Within r2SCAN+rVV10, La-doped antipolar orthorhombic Pbca ZrO$_2$ with 12.5% La on the cation sites and 3.12% charge-compensating O vacancies on the O sites (0% biaxial strain relative to the polar phase's (001) plane, lowest-energy orientation for this phase, one Zr$_{28}$La$_4$O$_{62}$ SQS cell) is found to have an effective coordination number of La of 7.1, a mean bond length of La of 2.428 Å, an effective coordination number of Zr of 6.5, a mean bond length of Zr of 2.148 Å, an effective coordination number of O of 3.3 and a mean bond length of O of 2.163 Å.